## Ni2GaAs(100) slab (space group Pmn21), 10.4 Å slab
PBE results
mean distance to the nearest neighbour: 2.343 Å
distance between the film's outermost nuclei: 8.942 Å
shortest distance between two atoms: 2.299 Å

## IrAl3(010) slab (space group C2/m), 7.3 Å slab
PBEsol results
mean distance to the nearest neighbour: 2.584 Å
distance between the film's outermost nuclei: 5.997 Å
shortest distance between two atoms: 2.526 Å

## Ga2AlAs2Sb(100) slab (space group I-4m2), 8.4 Å slab
PBE results
mean distance to the nearest neighbour: 2.512 Å
distance between the film's outermost nuclei: 6.881 Å
shortest distance between two atoms: 2.453 Å

## GeSb2Se2Te2 (space group R3m), freestanding sheet, 1 ML
rev-vdW-DF2 results
mean distance to the nearest neighbour: 2.880 Å
height between the outermost atoms: 10.52 Å
lattice constant a: 4.124 Å

## fluorite-type strontium fluoride(311) slab, 10.6 Å slab
PBE results
mean distance to the nearest neighbour: 2.387 Å
distance between the film's outermost nuclei: 9.539 Å
shortest distance between two atoms: 2.270 Å

## Si2C3 (space group C2/m), (001) surface, 12.7 Å film
PBEsol results
mean distance to the nearest neighbour: 1.674 Å
distance between the film's outermost nuclei: 12.76 Å
shortest distance between two atoms: 1.363 Å

## Mg3Sn(111) slab (space group Pm-3m), 12.8 Å slab
PBEsol results
mean distance to the nearest neighbour: 3.113 Å
distance between the film's outermost nuclei: 10.30 Å
shortest distance between two atoms: 3.103 Å

## ferroelectric orthorhombic hafnia(100) slab, 10.4 Å slab
PBEsol results
mean distance to the nearest neighbour: 2.002 Å
distance between the film's outermost nuclei: 10.13 Å
shortest distance between two atoms: 1.961 Å

## RuNi2Al3(100) slab (space group Cmmm), 8.1 Å slab
r²SCAN results
mean distance to the nearest neighbour: 2.465 Å
distance between the film's outermost nuclei: 6.255 Å
shortest distance between two atoms: 2.421 Å

## Na2ClF(110) slab (space group P4/mmm), 5.3 Å slab
PBE results
mean distance to the nearest neighbour: 2.436 Å
distance between the film's outermost nuclei: 3.246 Å
shortest distance between two atoms: 2.207 Å

## SrCu4As2(10-10) slab (space group R-3m), 4.9 Å slab
PBE results
mean distance to the nearest neighbour: 2.509 Å
distance between the film's outermost nuclei: 4.872 Å
shortest distance between two atoms: 2.314 Å

## NiPS4 (space group C2/m), freestanding sheet, 1 ML
rVV10 results
mean distance to the nearest neighbour: 2.105 Å
height between the outermost atoms: 3.513 Å
lattice constant a: 7.320 Å
lattice constant b: 10.78 Å

## rock-salt ZrN (space group Fm-3m), (001) surface, 11.5 Å film
PBE results
mean distance to the nearest neighbour: 2.254 Å
distance between the film's outermost nuclei: 9.323 Å
shortest distance between two atoms: 2.186 Å

## rubidium bromide(110) slab (space group Pm-3m), 11.2 Å slab
LDA results
mean distance to the nearest neighbour: 3.410 Å
distance between the film's outermost nuclei: 8.430 Å
shortest distance between two atoms: 3.393 Å

## ZrTi4N5(001) slab (space group Immm), 7.6 Å slab
PBE results
mean distance to the nearest neighbour: 2.030 Å
distance between the film's outermost nuclei: 6.066 Å
shortest distance between two atoms: 1.980 Å

## Pb2CGe(11-20) slab (space group R3m), 8.1 Å slab
PBEsol results
remark: doubtful: the cells may differ in a second way, such as a distortion that only some of them made, so their differences needn't come from the stated change
mean distance to the nearest neighbour: 2.234 Å
distance between the film's outermost nuclei: 7.331 Å
shortest distance between two atoms: 1.891 Å

## LiBC (space group P63/mmc), (11-20) surface, 6.9 Å film
PBE results
mean distance to the nearest neighbour: 1.732 Å
distance between the film's outermost nuclei: 6.210 Å
shortest distance between two atoms: 1.403 Å

## nickel(311) slab (space group Fm-3m), 8.3 Å slab
LDA results
mean distance to the nearest neighbour: 2.357 Å
distance between the film's outermost nuclei: 6.971 Å
shortest distance between two atoms: 2.343 Å

## PbCdSeTe (space group R3m), (11-20) surface, 8.7 Å film
PBE results
mean distance to the nearest neighbour: 2.702 Å
distance between the film's outermost nuclei: 7.912 Å
shortest distance between two atoms: 2.574 Å

## B20 ruthenium monosilicide(001) slab, 4.7 Å slab
PBE results
mean distance to the nearest neighbour: 2.400 Å
distance between the film's outermost nuclei: 3.035 Å
shortest distance between two atoms: 2.396 Å

## MoPtS3Se (space group Pm), freestanding sheet, 1 ML
rVV10 results
mean distance to the nearest neighbour: 2.423 Å
height between the outermost atoms: 3.845 Å
lattice constant a: 3.463 Å
lattice constant b: 5.806 Å

## tin dioxide, (001) thin film, about 8 Å thick, with silicon in place of the outermost tin
PBEsol results
mean distance to the nearest neighbour: 1.813 Å
height between the outermost atoms: 6.317 Å
distance from a replaced site to the nearest atom of the rest of the film: 1.657 Å

## LiSn(110) slab (space group P2/m), 8.1 Å slab
PBE results
mean distance to the nearest neighbour: 2.976 Å
distance between the film's outermost nuclei: 6.736 Å
shortest distance between two atoms: 2.925 Å

## BiSi2NbO8(100) slab (space group I-4m2), 10.3 Å slab
PBE results
mean distance to the nearest neighbour: 1.735 Å
distance between the film's outermost nuclei: 9.209 Å
shortest distance between two atoms: 1.605 Å

## AgCuAl, (100) film, about 8 Å thick, with Ni for the outermost Ag
PBE results
mean distance to the nearest neighbour: 2.530 Å
height between the outermost atoms: 6.292 Å
distance from a replaced site to the nearest atom of the rest of the film: 2.447 Å

## VNbAs2Br2 (space group Cm), freestanding sheet, thickness of 2 layers
PBE+D3(BJ) results
mean distance to the nearest neighbour: 2.533 Å
height between the outermost atoms: 9.764 Å
mean spacing of the layers: 6.327 Å

## tantalum arsenide, (100) thin film, about 9 Å thick, with germanium in place of the outermost arsenic
PBE results
mean distance to the nearest neighbour: 2.593 Å
height between the outermost atoms: 7.312 Å
distance from a replaced site to the nearest atom of the rest of the film: 2.618 Å

## AuCuSn8(010) slab (space group C222), 5.8 Å slab
PBEsol results
mean distance to the nearest neighbour: 2.721 Å
distance between the film's outermost nuclei: 2.755 Å
shortest distance between two atoms: 2.707 Å

## CsY, (10-10) thin film, about 8 Å thick, with rubidium in place of the outermost cesium
PBEsol results
mean distance to the nearest neighbour: 3.489 Å
height between the outermost atoms: 8.064 Å
distance from a replaced site to the nearest atom of the rest of the film: 4.487 Å

## TaMo3N4(010) slab (space group C2/m), 7.2 Å slab
PBEsol results
mean distance to the nearest neighbour: 2.090 Å
distance between the film's outermost nuclei: 5.551 Å
shortest distance between two atoms: 2.026 Å

## PtNiSi2 (space group Pmn21), (010) surface, 10.8 Å film
PBE results
mean distance to the nearest neighbour: 2.349 Å
distance between the film's outermost nuclei: 9.730 Å
shortest distance between two atoms: 2.299 Å

## 4H-cadmium iodide (space group P63mc), freestanding sheet, thickness of 2 layers
PBE+D3(BJ) results
mean distance to the nearest neighbour: 2.999 Å
height between the outermost atoms: 10.33 Å
mean spacing of the layers: 6.861 Å